DFT results

Ba2CuGe3 in Fmmm, neutral Ge vacancy (site 2 of 2), 24-atom cell, from the pure elements by PBEsol → defect formation energy 1.94 eV
TaVN in P3m1, neutral N vacancy, 27-atom cell, from the pure elements by optB88-vdW (remark: doubtful: it includes the strain energy of another functional's geometry) → defect formation energy 3.43 eV
Ag12In6Sn in No. 148, neutral In antisite on the Ag site (10-fold site), relative to the pure elements, supercell of 38 atoms by PBEsol → defect formation energy -0.08 eV
In5P2Sb3 in No. 8, neutral Sb antisite on the In site (site 3 of 5), relative to the pure elements, supercell of 40 atoms by HSE06 (remark: doubtful: it includes the strain energy of another functional's geometry) → defect formation energy 1.69 eV
PdBiTe in P213, neutral Te vacancy, 24-atom cell, from the pure elements by r²SCAN → defect formation energy 1.92 eV
LaAg2O4 in C2/c, neutral O vacancy, 28-atom cell, from the pure elements by PBEsol → defect formation energy 1.07 eV
Zr2V3Al in No. 166, neutral Al vacancy defect, relative to the pure elements, supercell of 24 atoms by PET-OMAD-S (machine-learned potential) → defect formation energy 3.16 eV
Zr2Ti3NbN6 in No. 6, neutral Zr vacancy defect (site 2 of 2), relative to the pure elements, supercell of 24 atoms by HSE06 (remark: doubtful: it includes the strain energy of another functional's geometry) → defect formation energy 3.09 eV
InGaSTe in Pm, neutral Ga-on-In antisite (next to 1 In and 3 S), 32-atom cell, from the pure elements by HSE06 (remark: doubtful: it includes the strain energy of another functional's geometry) → defect formation energy -0.08 eV
CsAgZrF6 in No. 149, neutral interstitial O atom, relative to the pure elements, supercell of 27 atoms by LDA (remark: doubtful: it includes the strain energy of another functional's geometry) → defect formation energy 1.44 eV
Mg2Ga in No. 157, neutral Mg antisite on the Ga site (site 2 of 2), supercell of 54 atoms, under gallium-rich conditions by PBEsol → defect formation energy 0.91 eV
Fe7GaN2 in No. 225, neutral N vacancy defect, relative to the pure elements, supercell of 40 atoms by r²SCAN → defect formation energy 0.68 eV
Mg7In in No. 12, neutral In antisite on the Mg site (next to 12 Mg), supercell of 32 atoms, under indium-rich conditions by PET-OMat-S (machine-learned potential) → defect formation energy -0.34 eV
Ga3Al3P5Sb in Cm, neutral P vacancy (site 2 of 5), 36-atom cell, from the pure elements by r²SCAN (remark: doubtful: it includes the strain energy of another functional's geometry) → defect formation energy 4.44 eV
IrB3 in No. 187, neutral Ir vacancy defect, supercell of 72 atoms, under iridium-rich conditions by r²SCAN (remark: doubtful) → defect formation energy 0.04 eV
bismuth sulphide in No. 2, neutral S vacancy defect (6-fold site), supercell of 30 atoms, under bismuth-rich conditions by r2SCAN+D3(BJ) → defect formation energy 1.56 eV